Simulation summary

clean (110) surface of tungsten, band of the Hf-Cl stretch of Cl bonded to Hf (one mode per cell) at the reacting site after the step HfCl4 → HfCl3* + Cl*, 1.1 nm² cell | r2SCAN+rVV10 (remark: such values missed their lab check in r2SCAN+rVV10; the product may have lower forms) | band position (harmonic approximation): 366 cm-1
Mg3CdTe4 in P-43m, H on Te's site, an ordered alloy | HSE06 hybrid DFT | nearest-neighbour H–Mg distance, charge state +1: 1.91 angstrom | magnitude of the H displacement from its lattice site for defect charge +1: 1.03 angstrom | nearest-neighbour H–Mg distance, charge state -1: 1.85 angstrom | magnitude of the H displacement from its lattice site for defect charge -1: 1.58 angstrom
melt-quenched amorphous InGaZnO4 (quench rate 270 K/ps), O atom (neighbours Ga at 1.80 Å (which has 4 O), Ga at 1.94 Å (4 O), In at 2.11 Å (5 O)), defect-free, quenched sample 6, rearranged to a lower form, 1 eV broadening, energy scale calibrated to ZnO's measured peak | LAK with a full core hole on r2SCAN geometries (remark: such values missed their lab check; a learned potential made the glass) | onset energy of the oxygen K-edge NEXAFS spectrum at the 0.25 Mb level: 532.24 eV | spectral centroid Ec of the oxygen K-edge absorption in the range 528 to 548 eV: 538.74 eV | position of the 1st of 3 absorption peaks at the O K edge: 535.1 eV | O K-edge photoabsorption peak location (no. 2 of 3): 539.3 eV | energy of the 3rd of 3 absorption maxima at the oxygen K edge: 544.8 eV
splitting of surface-bound SiHCH3 into surface-bound CH3 and SiH on the Si-terminated (210) face of HfSi (b shortest, a longest) | rev-vdW-DF2 (remark: this method missed its lab check) | energy barrier for the surface reaction from the adsorbed initial state: 1.09 eV
cubic BAs in F-43m, #216, Y_B center, neutral, Y relaxed off the site, like an interstitial beside a vacancy | r2SCAN + T-matrix (remark: not checked against measurements) | lowest resonance frequency in phonon scattering from the phase shifts, including broad resonances: 2.6 THz
CC(O)O* → CO2* + C* on Ir(100) | RPBE//rev-vdW-DF2 | energy barrier for the surface reaction from the adsorbed initial state: 0.55 eV
CoSi(100) slab with one Sc atom substituted at the Co site 0.1 Å below its Co/Si-terminated surface, Sc relaxes off the site | rev-vdW-DF2 (remark: this method missed its lab check on pure metals; the clean slab may be magnetic) | substitution energy of Sc for Co relative to solid Sc and ferromagnetic bulk Co: -0.38 eV
monoclinic HfO2, Sc_Hf-Zr_Hf associate, charge 0, spin 1/2, about C1 symmetry | r2SCAN on HSE06 geometries | summed spin population Σρ(Hf): -0.04 electrons | summed spin population Σρ(O): 1.05 electrons | summed spin population Σρ(Sc): -0.01 electrons | summed spin population Σρ(Zr): 0.00 electrons
AlCl2I on Al/Cu-terminated η2-CuAl(001) (axis setting b < c < a) | detailed balance with unit sticking on r2SCAN+rVV10//rev-vdW-DF2 (remark: the same calculation in rev-vdW-DF2 missed its lab check on binding energies) | log10 k_des (s⁻¹) at 200 °C: -7.5 | log10 k_des (s⁻¹) at 300 °C: -3.2 | log10 k_des (s⁻¹) at 400 °C: -0.2
monoclinic ZrO2 in P21/c, C on O's site next to Si on Zr's site, charge +3, spin 1/2, on the O site with 3 Zr at a mean 2.09 Å, about C1 symmetry, nucleus: C with 2 O at 1.33 to 1.37 Å, 1 Si at 1.85 Å and 1 Zr at 2.73 Å, part of the defect and with the most spin | r2SCAN on HSE06 geometries | spin density integrated over the atom's Voronoi cell: 0.543 electrons
reaction AlH3(N(CH3)3)* → AlH3* + N(CH3)3* on Al/Ni-terminated NiAl(110) precovered with 3.0 (EtCp) per nm², 1.64 nm² cell | harmonic transition-state theory on optB88-vdW//rev-vdW-DF2 (remark: the same calculation in rev-vdW-DF2 missed its lab check on clean surfaces' barriers; the layer rearranges into a higher form than its reference, and a lower one may exist; any barrier to entering the layer is left out; only an estimate, as no saddle converged; may be too fast, as any rise to the separated fragments isn't counted) | log10 of the reactive sticking coefficient at 300 °C, neglecting site blocking by the layer: -3.2
AlN(10-10), with one OH on each top Al and one H on each top N, band of the O-H stretch of hydrogen-bonded OH bonded to Al and Hf (one mode per cell) at the reacting site after the step O-H* + HfCl4 → O-HfCl3* + HCl, 0.9 nm² cell | HSE06-D3(BJ) (remark: not checked against measurements; this method's intensities are noisy here, and weak ones by twofold or more; the product may have lower forms) | out-of-plane IR intensity per cell: 0.0 km/mol
InGaZnO4 (R3m) with P on 11.1% of the In sites (1.4×10²¹ cm⁻³), crystal with Ga and Zn in separate layers, periodic array of neutral dopants, at the undoped r2SCAN lattice, site symmetry m, no spin-orbit coupling | HSE06 on r2SCAN geometries (remark: not checked against measurements; another form is close in energy, and other methods may prefer it) | zone-folding-corrected conduction-band group velocity relative to the undoped band's, at the Fermi level that one electron per dopant would give: 0.92 | spectral weight of the unfolded conduction band at the level corresponding to one electron per dopant: 86 % | P character of the conduction band at the Fermi level corresponding to one electron per dopant: 1.8 % | CB weight on replaced host atom (undoped, at EF for n = N_dopant): 2.9 %
amorphous gallium zinc oxide with an atomic Ga:Zn ratio of 1:5, metal atom (of those within 4 Å) whose 1s level changes most at interstitial H (charge +1) | LAK ΔSCF on r2SCAN geometries (remark: not checked against measurements; a learned potential made the glass; without the cell's charged background, about 0.2 eV higher per unit of positive charge; some sites include a lasting rearrangement of the glass) | average Ga 2p binding energy shift for 6 sites occupied by Ga, with respect to the Ga average in the defect-free film: 0.35 eV | Ga 2p CLS (min. of 6 Ga sites, site BE minus average Ga BE in the defect-free film): -0.19 eV | Ga 2p core-level binding energy shift relative to the Ga average in the defect-free film (maximum over 6 sites where the atom is Ga): 0.66 eV | average Zn 2p binding energy shift for 22 sites occupied by Zn, with respect to the Zn average in the defect-free film: 0.20 eV | Zn 2p CLS (min. of 22 Zn sites, site BE minus average Zn BE in the defect-free film): -0.42 eV | Zn 2p core-level binding energy shift relative to the Zn average in the defect-free film (maximum over 22 sites where the atom is Zn): 0.89 eV
amorphous indium zinc oxide with an atomic In:Zn ratio of 1:3, O atom (neighbours Zn at 1.89 Å (which has 3 O), Zn at 2.06 Å (4 O), Zn at 2.06 Å (4 O), In at 2.25 Å (5 O); 1.57 Å from the defect) at an O vacancy (charge +2; the missing O was bonded to 1 In and 3 Zn; nearest metals Zn at 2.1 Å, Zn at 2.1 Å, In at 2.5 Å, Zn at 2.8 Å and In at 3.3 Å) | r2SCAN ΔSCF (remark: not checked against measurements; a learned potential made the glass; without the cell's charged background, about 0.2 eV higher per unit of positive charge) | oxygen 1s core-level binding energy minus its mean value in the film without defects: 1.16 eV
bare Cu2O(111) surface, surface Cu atom (bonded to O, and to F of the adsorbate; 1.1 Å below the adsorbate-free surface's top heavy atom; one of 4 alike) beside reacted NF3 (split into NO (with O from the slab, with no bond to the surface) and 3 × F (on Cu)), coverage 0.81 per nm² | r2SCAN ΔSCF on r2SCAN+rVV10 geometries (remark: its lab check passed, but had no case like this; another termination may be more stable; the surface is metastable, as it has a lower form; includes a rearrangement of the slab; its calibration, in a metal, may not carry over; other products may be lower; less sure, as electrons probably drifted into a level that the hole pulls down; less sure for a transition metal in a compound) | Cu 2p3/2 BE (vs. E_vac of the adsorbate-free surface, one-point calibration to experiment): 936.73 eV
bare Ge(100), with buckled dimers (p(2×2)), band of the Ge-N stretch of N bonded to two C and Ge (one mode per cell) at the reacting site after the step SiMe3(NMe2) → SiMe3* + NMe2*, 1.3 nm² cell | DFT (PBEsol) (remark: the product may have lower forms) | band position (harmonic approximation): 532 cm-1
HfO2/SiO2 (IL)/Si(001), O atom (bonded to 2 Si at 1.65 to 1.66 Å with an angle of 145°; 1.7 Å from the defect's centre; 0.1 Å into the Si from the Si/SiO2 interface at the channel's upper face) at a Si dangling bond (backed by two Si and one O) (charge 0; spin moment 1 μB; 0.6 Å into the Si from the Si/SiO2 interface at the channel's upper face) in a stack | PBEsol ΔSCF on HSE06 geometries (remark: atoms' shifts narrowly missed their lab check; one small model of the interface; the mean of any spin-split line) | O 1s core-level shift relative to the same atom in the defect-free structure: -0.12 eV
ordered Hf0.5Zr0.5O2 in P21, #4, Zn_Zr center, an ordered alloy | DD-RSH-CAM | trap level Et − Ev (2-/0): 2.08 eV | trap depth Ec − Et (2-/0): 4.64 eV
Ga2O3 in C2/m, #12, β-gallia-type structure, axes b < c < a, β = 104°, in compression along [001], other stresses relaxed | r2SCAN meta-GGA | [010] lateral strain at a longitudinal compressive strain of 0.8%: 0.0 % | [010] lateral strain at a longitudinal compressive strain of 2%: -0.1 % | [010] lateral strain at a longitudinal compressive strain of 4%: -0.1 % | [010] lateral strain at a longitudinal compressive strain of 6%: -0.2 % | [010] lateral strain at a longitudinal compressive strain of 8%: -0.2 % | [010] lateral strain at a longitudinal compressive strain of 10%: -0.3 %
NbAl3 in I4/mmm, #139, D022 structure, under a constant hydrostatic tension of 2 GPa, in tension along [001], other stresses relaxed, stress and strain counted from the hydrostatic state | DFT (PBEsol) (remark: past the first instability in r2SCAN) | σ_true at 17.5% tensile strain: 27.5 GPa | σ_true at 20% tensile strain: 28.6 GPa | σ_true at 22.5% tensile strain: 29.2 GPa | σ_true at 25% tensile strain: 29.3 GPa | σ_true at 27.5% tensile strain: 28.9 GPa | σ_true at 30% tensile strain: 28.3 GPa
amorphous In-Ga oxide (In:Ga = 1:2), Ga atom (bonded to 6 O; to 5 O without the defect; 3.01 Å from the defect) at an O vacancy holding one H (charge +1; as H on metal; the missing O was bonded to 1 In and 2 Ga; nearest metals Ga at 1.8 Å, Ga at 1.9 Å, In at 2.1 Å, Ga at 3.0 Å and Ga at 3.3 Å) | r2SCAN meta-GGA (remark: such values missed their lab check; a learned potential made the glass) | NQCC C_Q for Ga-71: 19.3 MHz | quadrupolar asymmetry: 0.48
one extra Sb atom in carbon-doped silicon oxide (SiCOH) with a 1:3 methyl-to-Si ratio, mean over cells' lowest sites | PBEsol on r2SCAN geometries (remark: not checked against measurements; the glass is a bond-switching model) | trap level Et − Ev (+/2+): 0.31 eV | trap level Et − Ev (0/+): 2.38 eV | trap level Et − Ev (-/0): 4.35 eV
amorphous multicomponent oxide with In, Ga and Zn cations in a mole ratio of 2:1:3, Zn atom (bonded to 4 O; 3.17 Å from the defect) at an O vacancy holding one H (charge -1; as H on metal; the missing O was bonded to 1 In and 3 Zn; nearest metals Zn at 2.0 Å, Zn at 2.2 Å, In at 2.2 Å, Zn at 2.4 Å and Zn at 3.2 Å) | HSE06 on r2SCAN geometries (remark: such values missed their lab check; a learned potential made the glass; it may ionize in a larger cell; metals trap two of the electrons, and in HSE06 such forms are almost never as stable as charge +1) | zinc-67 quadrupolar coupling C_Q: 17.1 MHz